Simulation summary

We ran r²SCAN on the (001) surface of RuGa2 in Fddd and found that its surface energy is 1.81 J/m2.
When CdZnGe2P4 in I-4, No. 82 is calculated with r2SCANh, the static permittivity is 11.9.
We ran r²SCAN on a (10-11)-oriented surface of ZrNiGa in P-62m, No. 189 (no spin) and found that its surface energy is 2.00 J/m2.
When Ba2YInSe5 in Cmc21 is calculated with r2SCAN+rVV10, the lattice thermal conductivity along a at 300 K by the Boltzmann equation in r2SCAN is 2.93 W/(m K), the lattice thermal conductivity along b at 300 K by the Boltzmann equation in r2SCAN is 0.99 W/(m K), the lattice thermal conductivity along c at 300 K by the Boltzmann equation in r2SCAN is 1.31 W/(m K), the free path beyond which half of the heat is carried at 300 K by the Boltzmann equation in r2SCAN is 22.3 nm, the mean lattice thermal conductivity with one isotope of each element at 300 K by the Boltzmann equation in r2SCAN is 1.76 W/(m K) and the share of the heat-carrying phonons' scattering that is by four-phonon collisions at 300 K by the Boltzmann equation in r2SCAN is 6.5 %.
We ran r²SCAN on ScMgGa2 in P4/mmm, No. 123 and found that its density is 4.83 g/cm³, its energy above competing phases is -14 meV/atom, its cohesive energy is 3.35 eV/atom and its states at Fermi level is 0.27 per eV per atom.
We ran r2SCAN with independent particles and G0W0's gap, where absorption reaches 1 per μm on Mg2HgTe3 in Cc, No. 9 and found that its photon energy at which absorption reaches 1 per μm is 2.54 eV.
When SmMn2 in Cmcm, No. 63 is calculated with r²SCAN (remark: 4f moments left out), the largest atomic moment is 3.87 μB, the magnetisation is 0.00 T, the size of the spin polarisation at Fermi level is 3 % and the lead of parallel spins over the best other order is -233 meV per magnetic atom.
We ran r²SCAN on lithium niobate-type magnesium titanate and found that its energy of formation is -3.24 eV/atom. In experiments on MgTiO3 (R-3), the formation enthalpy is -1571.1 kJ/mol, or -3.2567 eV/atom (298 K).
We ran r2SCAN+rVV10 on BiZn2VO6 in P-1, No. 2 and found that its net moment is 0.00 μB/atom.
When the (201) surface of HfZr2N in C2221 is calculated with r²SCAN, the surface energy is 1.98 J/m2.
We ran HSE on In4GeS4 in Pa-3, No. 205 and found that its net moment is 0.00 μB/atom.
When Cs3ErTe3 in C2/m, No. 12 is calculated with r2SCAN+rVV10 (remark: 4f moments left out), the net moment is 0.00 μB/atom.
We ran rev-vdW-DF2 on discandium carbide (Sc2C) in P-3m1, No. 164 and found that its energy of formation is -0.49 eV/atom.
When Cu2CdSiTe2S2 in C2, No. 5 is calculated with r²SCAN, the bulk modulus is 65 GPa.
When BaPt2O6 in P-31m, No. 162 is calculated with HSE, the computed band gap is 0.00 eV.
When MoNi3 in Pmmn is calculated with GGA-PBEsol, the shear modulus is 102 GPa and the Young's modulus is 270 GPa.
We ran r2SCAN+rVV10 on kesterite Cu2ZnSiTe4 (temperature: 300) and found that its lattice thermal conductivity along c at 300 K by the Boltzmann equation in r2SCAN is 8.44 W/(m K).
When LiMgAsO4 in Pnma, No. 62 is calculated with r2SCAN+U, the energy of formation is -2.27 eV/atom.
When Ti3Nb2Mo in P21/m, No. 11 is calculated with G0W0 from r2SCAN, the lifetime of electrons at 2 eV by G0W0 is 5.0 fs, the inelastic mean free path of electrons at 2 eV by G0W0 is 1.5 nm, the inelastic mean free path of electrons at 5 eV by G0W0 is 0.4 nm, the lifetime of holes at 2 eV by G0W0 is 2.8 fs and the inelastic mean free path of holes at 2 eV by G0W0 is 0.66 nm.
We ran r²SCAN on trigonal barium disilicide in P-3m1, No. 164 and found that its computed band gap is 0.00 eV. Measurements on BaSi2 (orthorhombic, BaSi2 type, Pnma) find a band gap of 1.3 eV (300 K, indirect; one of two listed values).
When barium indium tantalate (Ba2InTaO6) in Fm-3m, No. 225 is calculated with r2SCAN+rVV10, the volume is 14.2 Å³/atom.
We ran HSE on SrGeOSe2 in P212121, No. 19 and found that its computed least direct gap is 3.40 eV. Experimentally, it has a band gap of 3.16 eV (orthorhombic).
We ran r²SCAN on a (01-12)-oriented surface of tin ditelluride (SnTe2) in P-3m1, No. 164 and found that its work function is 5.38 eV.
We ran r²SCAN on the (311) surface of Y2MgTe4 in Fd-3m and found that its surface energy is 0.53 J/m2.
When La2Bi2O7 in Fd-3m, No. 227 is calculated with r²SCAN, the net moment is 0.00 μB/atom.
When Ba2La2Se5 in Cmce is calculated with r2SCAN+rVV10, the shear modulus is 25 GPa and the Young's modulus is 66 GPa.
We ran r2SCAN+rVV10 on a (11-24)-oriented surface of CaPtP in P63/mmc, No. 194 and found that its work function is 3.88 eV.
When Lu2AuHg in Fm-3m, No. 225 is calculated with r2SCAN, for the best-conducting or the mean polarisation (remark: above a zero of ε1 at 1.79 eV that is too damped to count), the energy of the lowest plasmon for the best-conducting or the mean polarisation is 12.04 eV.
When SrIn2O4 in Pnma is calculated with HSE, the computed least direct gap is 3.52 eV. When it is measured, the band gap is 3.6 eV (tunnel structure).
We ran AMSET (on r2SCAN's bands) on BaBi2O4 in C2/m, No. 12 (wavelength: 280, thickness: 1000, diameter: 30, bias: 2, gap: HSE06, bands: semilocal) and found that its mobility of electrons in the photodiode is 31.5 cm²/(V s) and its mobility of holes in the photodiode is 3.1 cm²/(V s).
When AuCl2 in P-1 is calculated with r²SCAN, the electron-phonon coupling λ with 0.05 electrons per atom in r2SCAN is 0.333, the logarithmic mean energy of the phonons that couple with 0.05 electrons per atom in r2SCAN is 7.5 meV, the superconducting temperature by anisotropic theory with 0.05 electrons per atom in r2SCAN is 0.1 K and the superconducting temperature with 0.05 electrons per atom in r2SCAN is 0.0 K.
When Zr3ON in C2/m (spin-orbit: if heavy) is calculated with r²SCAN, the phonon-limited resistivity at 300 K along the best direction in r2SCAN, with any correction for spin-orbit coupling is 38.72 μΩ cm, the ratio of the highest to the lowest resistivity by direction in r2SCAN, with any correction for spin-orbit coupling is 2.74, the phonon-limited resistivity at 77 K by Ziman's formula in r2SCAN, with any correction for spin-orbit coupling is 8.92 μΩ cm, the rise of the phonon-limited resistivity with temperature at 300 K in r2SCAN, with any correction for spin-orbit coupling is 0.386 % per K, the Drude lifetime of the electrons at 300 K is 6.6 fs and the plasma energy in r2SCAN is 3.41 eV.